DFT results

Within GGA-PBEsol, Zn$_2$CdCaO$_4$ [No. 38] ((010)-plane biaxial strain: +3%, cell clamped out of plane) is found to have a hole effective mass (harmonic mean over directions) of 0.555 m_e, a ΔE vs. the undeformed cell of 18.90 meV atom⁻¹ and a ⟨σ$_∥$⟩ (tension positive) of 7.081 GPa.
MgZnHf2O6 [R3] (-2.4% biaxial strain in the (0001) plane, other dimensions held) was studied in r²SCAN (remark: doubtful), where its hole effective mass (harmonic mean over directions) equals 2.521 m_e and its ΔE vs. the undeformed cell equals 21.17 meV atom⁻¹.
Within GGA-PBE, GeSiO4 [C2] (-1.5% uniaxial strain along [100]) (remark: doubtful) is found to have a hole effective mass (harmonic mean over directions) of 4.468 m_e.
Within DFT-LDA, RbNa5S6 [Amm2] is found to have a hole effective mass (harmonic mean over directions) of 1.248 m_e.
Within rSCAN, BaSrHf2O6 [R3m] (remark: doubtful) is found to have a hole effective mass (harmonic mean over directions) of 1.246 m_e.
Within DFT-LDA, Sr2HfTiO6 [Amm2] (remark: doubtful) is found to have a hole effective mass (harmonic mean over directions) of 1.305 m_e.
An isolated sheet of CdSeMoO$_6$ (in-plane ε$_{xx}$ = ε$_{yy}$ = -1.5%) was studied in r²SCAN (remark: doubtful), where its hole effective mass (harmonic mean over directions) equals 2.633 m_e.
Within r²SCAN, ordered Hg$_{0.25}$Cd$_{0.75}$S$_{0.5}$Se$_{0.5}$ [No. 25] is found to have a hole effective mass (harmonic mean over directions) of 0.238 m_e.
Al$_3$PAsSb [No. 8] was studied in GGA-PBE (remark: doubtful), where its hole effective mass (harmonic mean over directions) equals 0.410 m_e.
Within GGA-PBEsol, AlInScN$_3$ [No. 8] (-1.2% isotropic strain within the (001) plane) (remark: doubtful) is found to have a hole effective mass (harmonic mean over directions) of 1.106 m_e.
Within GGA-PBE, ordered Zn$_{0.5}$Cd$_{0.5}$Pb$_2$O$_3$ [No. 8] (remark: doubtful) is found to have a hole effective mass (harmonic mean over directions) of 1.051 m_e.
Within GGA-PBE, SnWO5 [Pmn21] (+0.8% uniaxial strain along [001]) is found to have a hole effective mass (harmonic mean over directions) of 2.375 m_e, a ΔE vs. the undeformed cell of 0.314 meV atom⁻¹ and a uniaxial tensile stress (negative in compression) of 1.082 GPa.
B-tantalum pentoxide [No. 15] (at 2 GPa) was studied in GGA-PBEsol (remark: doubtful), where its hole effective mass (harmonic mean over directions) equals 4.244 m_e.
Sn3SiO8 [Cmmm] (+1% uniaxial strain along [001]) was studied in GGA-PBE, where its hole effective mass (harmonic mean over directions) equals 1.599 m_e, its ΔE vs. the undeformed cell equals 1.105 meV atom⁻¹ and its uniaxial tensile stress (negative in compression) equals 3.200 GPa.
Within r²SCAN, ordered Sc$_{0.875}$Al$_{0.125}$N [No. 8] (using the In$_7$AlN$_8$ cell parameters) (remark: doubtful) is found to have a hole effective mass (harmonic mean over directions) of 3.043 m_e.
Within r²SCAN, K$_2$HF [No. 123] (+3% isotropic strain within the (110) plane) is found to have a hole effective mass (harmonic mean over directions) of 1.379 m_e, a ΔE vs. the undeformed cell of 5.737 meV atom⁻¹ and a ⟨σ$_∥$⟩ (tension positive) of 1.403 GPa.
An isolated sheet of GeSb$_2$SeTe$_3$ (uniaxial strain ε$_{xx}$ = +2%, x ∥ shortest lattice vector) was studied in GGA-PBE, where its hole effective mass (harmonic mean over directions) equals 0.587 m_e, its ΔE vs. the undeformed cell equals 1.954 meV atom⁻¹ and its uniaxial membrane stress (negative in compression) equals 1.443 N/m.
In2YAlN4 [Ama2] was studied in r²SCAN (remark: doubtful), where its hole effective mass (harmonic mean over directions) equals 3.896 m_e.
lithium hydroxide [No. 129] ((001)-plane biaxial strain: +2%, cell clamped out of plane) was studied in DFT-LDA, where its hole effective mass (harmonic mean over directions) equals 1.720 m_e, its ΔE vs. the undeformed cell equals 1.800 meV atom⁻¹ and its ⟨σ$_∥$⟩ (tension positive) equals 1.875 GPa.
Within PBE+D4, Ga$_2$AlIn$_3$P$_6$ [No. 157] (+2% isotropic strain within the (0001) plane) is found to have a hole effective mass (harmonic mean over directions) of 0.222 m_e.
Ca$_4$KAsO$_3$ [No. 187] (-3% isotropic strain within the (10-10) plane) was studied in GGA-PBE, where its hole effective mass (harmonic mean over directions) equals 2.239 m_e, its ΔE vs. the undeformed cell equals 9.039 meV atom⁻¹ and its ⟨σ$_∥$⟩ (tension positive) equals -1.951 GPa.
SnZr$_2$HfO$_8$ [No. 38] was studied in GGA-PBEsol, where its hole effective mass (harmonic mean over directions) equals 1.493 m_e.
ZrSi$_5$C$_6$ [No. 156] was studied in GLLB-SC, where its hole effective mass (harmonic mean over directions) equals 0.424 m_e.
ordered Sc$_{0.5}$Ga$_{0.125}$Al$_{0.375}$N [No. 6] (-1% [100] uniaxial strain) was studied in GGA-PBEsol, where its hole effective mass (harmonic mean over directions) equals 0.312 m_e, its ΔE vs. the undeformed cell equals 1.351 meV atom⁻¹ and its uniaxial tensile stress (negative in compression) equals -4.196 GPa.
La5YO9 [P3m1] (+4.5% shear strain between [0001] and [1-100]) was studied in GGA-PBE (remark: doubtful), where its hole effective mass (harmonic mean over directions) equals 4.199 m_e.
Within GGA-PBE, MgBiSbSe4 [C2/m] (-1% uniaxial strain along [100]) (remark: doubtful: the differences between the cells may be largely numerical noise or rounding) is found to have a hole effective mass (harmonic mean over directions) of 1.049 m_e.
Within rSCAN, an isolated sheet of tin dioxide (uniaxially strained in-plane by +2%, normal to a shortest lattice vector, remaining dimensions unchanged) (remark: doubtful) is found to have a hole effective mass (harmonic mean over directions) of 3.495 m_e.
Within DFT-LDA, Si$_2$GeO$_6$ [No. 21] (at 10 GPa) (remark: doubtful) is found to have a hole effective mass (harmonic mean over directions) of 2.220 m_e.
Within GGA-PBE, AlLa$_5$O$_9$ [No. 146] is found to have a hole effective mass (harmonic mean over directions) of 5.657 m_e.
Within WC, Ti$_2$ZrBa$_3$O$_9$ [No. 123] ((001)-plane biaxial strain: -3.6%, cell clamped out of plane) is found to have a hole effective mass (harmonic mean over directions) of 1.087 m_e.
Within r²SCAN, cubic perovskite YAlO3 [Pm-3m] (at 2.5 GPa) is found to have a hole effective mass (harmonic mean over directions) of 0.752 m_e.
Within PBE+D3(BJ), Al$_3$B$_5$N$_8$ [No. 44] is found to have a hole effective mass (harmonic mean over directions) of 1.389 m_e.